Simulation summary

tetragonal MgSb2O4 [P42/mbc], substitutional nickel on the magnesium site by r2SCAN with HSE06 band edges -> transition level above valence band (+1/0) 0.67 eV, transition level below conduction band (+1/0) 2.75 eV
zinc-blende AlAs [F-43m], Si on Al's site next to a vacancy of As by r²SCAN (remark: Si_Al–v_As can rearrange into a lower defect) -> metastable transition level above valence band (+2/+1) 0.68 eV, metastable transition level above valence band (+1/0) 0.72 eV
B2 TiRh [Pm-3m], (100) surface, ending in Rh over Ti by r²SCAN -> work function 4.5 eV
polar orthorhombic hafnium(IV) oxide [Pca21], fluorine–strontium defect pair (F_O–Sr_Hf) by r²SCAN -> metastable transition level above valence band (0/-1) 0.19 eV, metastable transition level above valence band (-1/-2) 5.06 eV, metastable transition level above valence band (-2/-3) 4.79 eV